Calculated properties

At the LAK on r²SCAN geometries level, an O atom (bonded to 2 In and 2 Zn; to 1 In and 3 Zn without the defect; 2.72 Å from the defect) at an O vacancy with one H 3.9 Å away (charge -1; as H on metal; the missing O was bonded to 1 In and 3 Zn; the metals nearest to the vacant site are In at 1.7 Å, Zn at 1.8 Å, In at 2.4 Å, In at 2.5 Å and Zn at 3.2 Å) in a-In-Zn-O (cation ratio In:Zn = 1:2) (remark: such values missed their lab check; a learned potential made the glass; it may ionize in a larger cell; metals trap two of the electrons, and in HSE06 such forms are almost never as stable as charge +1; includes a lasting rearrangement of the glass; the sign means little, as η is near 1) shows a C_Q (e²qQ/h) of ¹⁷O of 1.94 MHz. According to HSE06 on r²SCAN geometries, an O atom (bonded to 2 In, 1 Ga and 1 Zn; to 2 In and 1 Ga without the defect; 3.13 Å from the defect) at an O vacancy holding two H (charge 0; as two H on metals; the missing O was bonded to 1 In, 1 Ga and 2 Zn; nearest metals Ga at 1.6 Å, Zn at 1.9 Å, In at 2.5 Å, Zn at 2.7 Å and Zn at 3.4 Å) in amorphous mixed oxide of indium, gallium and zinc in the atomic proportions 4:2:3 (remark: such values missed their lab check; a learned potential made the glass) has a C_Q (e²qQ/h) of ¹⁷O of 2.69 MHz. According to LAK on r²SCAN geometries, an O atom (bonded to 1 In, 1 Ga and 1 Zn; 3.78 Å from the defect) at interstitial H (charge -1; as a hydroxyl; nearest metals Ga at 2.5 Å, In at 2.7 Å, In at 2.8 Å, In at 3.0 Å and Ga at 3.0 Å) in amorphous mixed oxide of indium, gallium and zinc in the atomic proportions 2:3:1 (remark: such values missed their lab check; a learned potential made the glass; it may ionize in a larger cell; metals trap two of the electrons, and in HSE06 such forms are almost never as stable as charge +1) has a C_Q (e²qQ/h) of ¹⁷O of 5.08 MHz. At the HSE06 on r²SCAN geometries level, an O atom (bonded to 4 In at 2.10 to 2.35 Å) in amorphous In2O3 (defect-free, quenched sample 7) (remark: such values missed their lab check; a learned potential made the glass) shows a C_Q (e²qQ/h) of ¹⁷O of 2.39 MHz. At the LAK on r²SCAN geometries level, an O atom (bonded to 2 In and 1 Ga; 3.68 Å from the defect) at an O vacancy holding two H (charge +2; as one H on metal and a hydroxyl; the missing O was bonded to 2 In and 2 Ga; nearest metals Ga at 1.8 Å, Ga at 1.9 Å, In at 2.7 Å, In at 3.2 Å and Ga at 3.5 Å) in amorphous In-Ga oxide (In:Ga = 2:1) (remark: such values missed their lab check; a learned potential made the glass; includes a lasting rearrangement of the glass) shows a C_Q (e²qQ/h) of ¹⁷O of 4.94 MHz. At the r2SCAN meta-GGA level, an O atom (of a hydroxyl; neighbours Ga at 1.99 Å (which has 5 O), In at 2.25 Å (6 O), In at 2.28 Å (6 O); H at 1.008 Å; 1.01 Å from the defect) at interstitial H (charge +1; as a hydroxyl; nearest metals In at 2.6 Å, In at 2.6 Å, Ga at 2.6 Å, Ga at 2.7 Å and In at 3.0 Å) in amorphous In-Ga-Zn oxide (In:Ga:Zn = 3:2:1) (remark: such values missed their lab check; a learned potential made the glass) shows a C_Q (e²qQ/h) of ¹⁷O of -4.21 MHz and a quadrupolar asymmetry of 0.74. According to HSE06 on r²SCAN geometries, an O atom (bonded to 2 Ga and 1 Zn; 3.11 Å from the defect) at an O vacancy holding one H (charge +1; as H on metal; the missing O was bonded to 1 Ga and 2 Zn; nearest metals Zn at 2.0 Å, Ga at 2.1 Å, Zn at 2.3 Å, Ga at 2.9 Å and Ga at 3.2 Å) in a-Ga-Zn-O (cation ratio Ga:Zn = 1:1) (remark: such values missed their lab check; a learned potential made the glass; the sign means little, as η is near 1) has a C_Q (e²qQ/h) of ¹⁷O of -4.00 MHz. At the HSE06 on r²SCAN geometries level, an O atom (bonded to 3 Ga at 1.85 to 2.05 Å) in a-In-Ga-O (cation ratio In:Ga = 1:1) (undefected host, quenched structure no. 7) (remark: such values missed their lab check; a learned potential made the glass) shows a C_Q (e²qQ/h) of ¹⁷O of 5.37 MHz. According to HSE06 on r²SCAN geometries, an O atom (bonded to 4 Zn; 3.57 Å from the defect) at interstitial H (charge -1; as H on metal; nearest metals Zn at 1.6 Å, Zn at 1.8 Å, Zn at 3.0 Å, Zn at 3.0 Å and Zn at 3.2 Å) in a-Ga-Zn-O (cation ratio Ga:Zn = 1:5) (remark: such values missed their lab check; a learned potential made the glass; usually not the lowest form at this charge) has a C_Q (e²qQ/h) of ¹⁷O of 2.63 MHz. At the LAK on r²SCAN geometries level, an O atom (bonded to 2 In and 1 Zn; 2.86 Å from the defect) at two interstitial H from a split H2 (charge 0; as one H on metal and a hydroxyl; the metals nearest to either H are Zn at 1.6 Å, Zn at 1.7 Å, In at 2.6 Å, Zn at 2.6 Å and In at 2.6 Å) in a-In-Zn-O (cation ratio In:Zn = 2:1) (remark: such values missed their lab check; a learned potential made the glass) shows a C_Q (e²qQ/h) of ¹⁷O of 4.82 MHz. According to r2SCAN meta-GGA, an O atom (bonded to 1 In, 1 Ga and 2 Zn at 1.80 to 2.16 Å) in InGaZnO<sub>4</sub> (amorphous, quench rate = 3 K/ps) (undefected host, quenched structure no. 6) (remark: such values missed their lab check; a learned potential made the glass) has a C_Q (e²qQ/h) of ¹⁷O of -2.28 MHz and a quadrupolar asymmetry of 0.73. At the r2SCAN meta-GGA level, an O atom (bonded to 1 In, 2 Ga and 1 Zn; 2.43 Å from the defect) at interstitial H (charge -1; as H on metal; nearest metals Ga at 1.7 Å, Ga at 1.8 Å, Ga at 2.6 Å, Zn at 2.7 Å and In at 3.1 Å) in amorphous In-Ga-Zn oxide (In:Ga:Zn = 1:4:1) (remark: such values missed their lab check; a learned potential made the glass; usually not the lowest form at this charge) shows a C_Q (e²qQ/h) of ¹⁷O of -3.25 MHz and a quadrupolar asymmetry of 0.75. At the LAK on r²SCAN geometries level, an O atom (bonded to 4 In; 3.17 Å from the defect) at an O vacancy (charge +2; the missing O was bonded to 2 In and 1 Ga; nearest metals Ga at 2.1 Å, In at 2.2 Å, In at 2.3 Å, In at 3.1 Å and Zn at 3.4 Å) in amorphous In-Ga-Zn oxide (In:Ga:Zn = 3:1:1) (remark: such values missed their lab check; a learned potential made the glass) shows a C_Q (e²qQ/h) of ¹⁷O of 1.51 MHz. At the r2SCAN meta-GGA level, an O atom (bonded to 3 In and 1 Zn at 2.09 to 2.21 Å) in a-In-Zn-O (cation ratio In:Zn = 1:3) (undefected host, quenched structure no. 7) (remark: such values missed their lab check; a learned potential made the glass) shows a C_Q (e²qQ/h) of ¹⁷O of 2.75 MHz and a quadrupolar asymmetry of 0.85. According to LAK on r²SCAN geometries, an O atom (bonded to 4 Zn; 3.79 Å from the defect) at interstitial H (charge +1; as a hydroxyl; nearest metals Zn at 2.3 Å, Zn at 2.4 Å, Zn at 2.8 Å, Zn at 2.8 Å and Zn at 2.8 Å) in amorphous In-Zn oxide (In:Zn = 1:5) (remark: such values missed their lab check; a learned potential made the glass) has a C_Q (e²qQ/h) of ¹⁷O of 1.81 MHz. According to HSE06 on r²SCAN geometries, an O atom (bonded to 4 In; 3.49 Å from the defect) at an O vacancy holding one H (charge +1; as H on metal; the missing O was bonded to 3 In and 1 Ga; nearest metals In at 2.1 Å, In at 2.1 Å, Ga at 2.4 Å, In at 2.6 Å and In at 3.6 Å) in a-In-Ga-O (cation ratio In:Ga = 3:1) (remark: such values missed their lab check; a learned potential made the glass) has a C_Q (e²qQ/h) of ¹⁷O of 1.31 MHz. At the LAK on r²SCAN geometries level, an O atom (bonded to 1 In and 2 Ga; 3.62 Å from the defect) at an O vacancy (charge +2; the missing O was bonded to 1 Ga and 3 Zn; nearest metals Zn at 2.0 Å, Zn at 2.5 Å, Zn at 2.8 Å, Zn at 2.8 Å and Ga at 3.0 Å) in amorphous In-Ga-Zn oxide (In:Ga:Zn = 1:3:6) (remark: such values missed their lab check; a learned potential made the glass; includes a lasting rearrangement of the glass) shows a C_Q (e²qQ/h) of ¹⁷O of 4.84 MHz. According to r2SCAN meta-GGA, an O atom (bonded to 2 Ga and 1 Zn; 3.23 Å from the defect) at an O vacancy (charge +2; the missing O was bonded to 2 Ga and 1 Zn; nearest metals Ga at 2.5 Å, Zn at 2.7 Å, Ga at 2.7 Å, Ga at 2.9 Å and Ga at 3.1 Å) in amorphous mixed oxide of indium, gallium and zinc in the atomic proportions 1:2:1 (remark: such values missed their lab check; a learned potential made the glass) has a C_Q (e²qQ/h) of ¹⁷O of 5.50 MHz and a quadrupolar asymmetry of 0.65. At the LAK on r²SCAN geometries level, an O atom (bonded to 2 Ga and 1 Zn; 2.79 Å from the defect) at an O vacancy (charge +2; the missing O was bonded to 2 Ga and 1 Zn; nearest metals Zn at 1.9 Å, Ga at 1.9 Å, Ga at 3.0 Å, Zn at 3.3 Å and Ga at 3.5 Å) in amorphous Ga-Zn oxide (Ga:Zn = 2:1) (remark: such values missed their lab check; a learned potential made the glass) shows a C_Q (e²qQ/h) of ¹⁷O of 4.76 MHz. At the r2SCAN meta-GGA level, an O atom (bonded to 3 In; 3.98 Å from the defect) at interstitial H (charge -1; as a hydroxyl; nearest metals Zn at 2.5 Å, In at 2.6 Å, In at 2.6 Å, In at 2.7 Å and In at 3.1 Å) in a-In-Zn-O (cation ratio In:Zn = 5:1) (remark: such values missed their lab check; a learned potential made the glass; it may ionize in a larger cell; metals trap two of the electrons, and in HSE06 such forms are almost never as stable as charge +1; includes a lasting rearrangement of the glass) shows a C_Q (e²qQ/h) of ¹⁷O of 5.26 MHz and a quadrupolar asymmetry of 0.34. At the r2SCAN meta-GGA level, an O atom (bonded to 3 In and 1 Zn; 3.31 Å from the defect) at an O vacancy (charge +2; the missing O was bonded to 3 In; nearest metals In at 2.3 Å, In at 2.4 Å, In at 2.5 Å, Zn at 3.2 Å and In at 3.4 Å) in amorphous mixed oxide of indium, gallium and zinc in the atomic proportions 2:1:2 (remark: such values missed their lab check; a learned potential made the glass; includes a lasting rearrangement of the glass) shows a C_Q (e²qQ/h) of ¹⁷O of 2.23 MHz and a quadrupolar asymmetry of 0.37. At the HSE06 on r²SCAN geometries level, an O atom (bonded to 3 In and 1 Zn at 1.95 to 2.18 Å) in amorphous In-Zn oxide (In:Zn = 1:1) (defect-free, quenched sample 7) (remark: such values missed their lab check; a learned potential made the glass; the sign means little, as η is near 1) shows a C_Q (e²qQ/h) of ¹⁷O of 1.70 MHz. According to r2SCAN meta-GGA, an O atom (bonded to 2 In and 1 Ga; 3.32 Å from the defect) at interstitial H (charge -1; as a hydroxyl; nearest metals Ga at 2.5 Å, Ga at 2.5 Å, Ga at 2.6 Å, Ga at 2.6 Å and Ga at 2.9 Å) in a-In-Ga-O (cation ratio In:Ga = 1:5) (remark: such values missed their lab check; a learned potential made the glass; metals trap two of the electrons, and in HSE06 such forms are almost never as stable as charge +1; includes a lasting rearrangement of the glass) has a C_Q (e²qQ/h) of ¹⁷O of 3.81 MHz and a quadrupolar asymmetry of 0.62. At the HSE06 on r²SCAN geometries level, an O atom (bonded to 1 In, 1 Ga and 1 Zn; 3.04 Å from the defect) at an O vacancy (charge +2; the missing O was bonded to 2 In and 1 Ga; nearest metals In at 2.3 Å, In at 2.3 Å, Ga at 3.2 Å, Ga at 3.3 Å and Ga at 3.3 Å) in amorphous In-Ga-Zn oxide (In:Ga:Zn = 1:1:2) (remark: such values missed their lab check; a learned potential made the glass; includes a lasting rearrangement of the glass) shows a C_Q (e²qQ/h) of ¹⁷O of 5.26 MHz. According to LAK on r²SCAN geometries, an O atom (bonded to 3 Ga; 2.73 Å from the defect) at an O vacancy (charge +2; the missing O was bonded to 3 Ga; nearest metals Ga at 1.8 Å, Ga at 1.9 Å, Ga at 2.6 Å, Ga at 3.2 Å and Ga at 3.3 Å) in a-Ga-Zn-O (cation ratio Ga:Zn = 5:1) (remark: such values missed their lab check; a learned potential made the glass; includes a lasting rearrangement of the glass) has a C_Q (e²qQ/h) of ¹⁷O of 5.05 MHz. According to LAK on r²SCAN geometries, an O atom (bonded to 3 Ga; 3.33 Å from the defect) at an O vacancy (charge +2; the missing O was bonded to 3 Ga; nearest metals Ga at 1.8 Å, Ga at 2.1 Å, Ga at 2.4 Å, Ga at 2.8 Å and Ga at 3.3 Å) in amorphous-phase Ga<sub>2</sub>O<sub>3</sub> (remark: such values missed their lab check; a learned potential made the glass; the structure isn't a minimum in HSE06; includes a lasting rearrangement of the glass) has a C_Q (e²qQ/h) of ¹⁷O of 4.50 MHz. According to LAK on r²SCAN geometries, an O atom (bonded to 1 In, 1 Ga and 2 Zn; 3.19 Å from the defect) at an O vacancy holding one H (charge +1; as H on metal; the missing O was bonded to 2 In and 1 Ga; nearest metals In at 2.1 Å, In at 2.3 Å, Ga at 2.7 Å, Zn at 3.0 Å and Ga at 3.2 Å) in amorphous mixed oxide of indium, gallium and zinc in the atomic proportions 2:1:3 (remark: such values missed their lab check; a learned potential made the glass; includes a lasting rearrangement of the glass) has a C_Q (e²qQ/h) of ¹⁷O of 1.58 MHz. According to r2SCAN meta-GGA, an O atom (bonded to 3 In and 1 Ga at 1.93 to 2.28 Å) in amorphous mixed oxide of indium, gallium and zinc in the atomic proportions 4:1:1 (undefected host, quenched structure no. 6) (remark: such values missed their lab check; a learned potential made the glass; the sign means little, as η is near 1) has a C_Q (e²qQ/h) of ¹⁷O of 2.24 MHz and a quadrupolar asymmetry of 0.98. According to HSE06 on r²SCAN geometries, an O atom (bonded to 2 Ga and 1 Zn; 3.31 Å from the defect) at an O vacancy (charge +2; the missing O was bonded to 1 Ga and 2 Zn; nearest metals Zn at 2.0 Å, Ga at 2.0 Å, Zn at 2.2 Å, Ga at 3.2 Å and Zn at 3.2 Å) in amorphous Ga-Zn oxide (Ga:Zn = 1:2) (remark: such values missed their lab check; a learned potential made the glass; includes a lasting rearrangement of the glass) has a C_Q (e²qQ/h) of ¹⁷O of 5.27 MHz. According to r2SCAN meta-GGA, an O atom (bonded to 4 In; 3.95 Å from the defect) at interstitial H (charge -1; as H on metal; nearest metals Zn at 1.7 Å, In at 1.8 Å, In at 2.8 Å, In at 2.8 Å and Ga at 3.4 Å) in amorphous In-Ga-Zn oxide (In:Ga:Zn = 3:1:2) (remark: such values missed their lab check; a learned potential made the glass; usually not the lowest form at this charge) has a C_Q (e²qQ/h) of ¹⁷O of 3.52 MHz and a quadrupolar asymmetry of 0.31. At the HSE06 on r²SCAN geometries level, an O atom (bonded to 3 In; 3.09 Å from the defect) at interstitial H (charge +1; as a hydroxyl; nearest metals Ga at 2.3 Å, Ga at 2.4 Å, In at 2.5 Å, Ga at 3.0 Å and In at 3.0 Å) in amorphous In-Ga oxide (In:Ga = 1:2) (remark: such values missed their lab check; a learned potential made the glass) shows a C_Q (e²qQ/h) of ¹⁷O of 5.31 MHz. According to r2SCAN meta-GGA, an O atom (bonded to 1 In, 1 Ga and 2 Zn at 1.88 to 2.27 Å) in amorphous mixed oxide of indium, gallium and zinc in the atomic proportions 5:1:6 (undefected host, quenched structure no. 6) (remark: such values missed their lab check; a learned potential made the glass) has a C_Q (e²qQ/h) of ¹⁷O of -2.55 MHz and a quadrupolar asymmetry of 0.58.